Computed values

CaMnAl2O6 (P21, #4) by r2SCAN+U => theoretical density 4.16 g/cc, decomposition energy (negative if stable) 14 meV atom⁻¹